## CrTi2Hf2N4 (space group No. 8)
r2SCAN meta-GGA results
remark: doubtful
E_mix (ref. Ti4CrN4 and Hf4CrN4, both I4/m): 22.27 meV/atom